DFT results

| Compound | Symmetry | System | Method | Remark | Result |
|---|---|---|---|---|---|
| CuAu | P4/mmm | (110) surface, L10 structure, 17.1 Å slab, relaxed in the 1×1 cell, cut between atomic planes 1.42 Å apart, with Cu outermost on one side and Au on the other, on the side cut with Au outermost, for the Cu atom 1.37 Å below the outermost atom | r²SCAN | - | outward displacement from the ideal bulk position 0.09 Å; in-plane shift Δr_∥ from the bulk lattice site 0.00 Å; Bader effective charge Q 0.38 e; shortest copper-gold distance 2.668 Å |
| a-HfO2 with 6.7 OH per nm², modified by swapping OH for Cl at 5.0 per nm² | - | recoil ejection of HfCl from the surface, kick along the outward normal to the group HfCl as a whole, which has 3 Hf-O and 2 Hf-Cl bonds to the surface and whose Hf lies 2.36 Å below the highest atom, 1.19 nm² cell at 0 K | RPBE on r2SCAN geometries | not checked against measurements; a learned potential made the glass | ΔE for removal of neutral HfCl to infinity (all atoms frozen) 16.99 eV |
| interstitial O near the interface of amorphous ZrO2 on amorphous Al2O3 | - | 0.9 Å into the amorphous Al2O3 from interface 1, bonded to 2 Al + 1 Zr at charge +2, bonded to 3 Al at charge -2 | HSE06 | one site in one model; a metastable level; the defect moves or rebonds away from this site; not converged with the cell's size; this method missed its lab check | Fermi level above the amorphous Al2O3 VBM at which charge states +1 and 0 have equal formation energy 1.00 eV; E_C − E_t (+1/0, a-Al2O3) 4.43 eV |
| C on O's site with added H near the interface of amorphous Al2O3 on bixbyite In2O3(001) | - | 0.4 Å into the amorphous Al2O3 from interface 1 | HSE06 | one site in one model; the passivant doesn't stay bonded at the defect; a nearby site is lower; a lower state of another sort isn't counted; includes a wider rearrangement of the stack; an unsure charge correction; its depth differs with its charge; this method missed its lab check | ε(+7/+5) − E_VBM of bixbyite In2O3 1.40 eV |
| α-cristobalite SiO2(101) with 4.9 single silanols per nm² | - | band of the Si-O stretch of OH bonded to Hf and Si (one mode per cell) at the reacting site before the step O-HfCl3* + glycol → O-HfCl2(OCH2CH2OH)* + HCl (earlier: HfCl4 binds at O-H and loses Cl as HCl), 1.6 nm² cell | r2SCAN+rVV10 | such values missed their lab check in r2SCAN+rVV10; less sure, as it couples to atoms that were held | harmonic vibrational wavenumber ν̃ 829 cm⁻¹; harmonic frequency ω of the deuterated analog (D for H) 809 cm⁻¹ |
| layered hexagonal GaN alloyed with Li and Si (8.33% and 16.7% of the cation sublattice, respectively), flat layers imposed | - | stress-free, one quasi-random Ga36Si8Li4N48 cell | r2SCAN+rVV10 | not checked against measurements | lattice constant a 3.274 Å; unit-cell dimension along the c axis 4.563 Å |
| breaking of the Si-N bond of Si(OSiH3)(NH2)2-NHSiH3 by a pair of HF in water (silicon oxynitride cluster model) | - | 3 further explicit waters, etchant at 1 mol/L, its parts already together, associative path | r2SCAN-D4/SMD//B3LYP-D4 | this method missed its lab check; the change with temperature is unreliable; probably overstates the barrier, as another protonated group would leave first; another path, with a much lower barrier, may be taken instead; ωB97M-V's Si-N barriers are far below those from measured etch rates | log10 k (Eyring, per bond, k in s⁻¹, 80 °C, 1 M preassociated etchant) 9.0 |
| GaAlAs2 (P-4m2) with S on 1.56% of the As sites (3.4×10²⁰ cm⁻³) | - | ordered alloy, periodic array of neutral dopants, at the undoped r2SCAN lattice, no spin-orbit coupling | TASK on r2SCAN geometries | not checked against measurements | Ω_cell × rms electron–dopant matrix element M_kk′ for k and k′ 1.11 Å⁻¹ apart at 0.00 eV from the band edge 140 eV Å³ |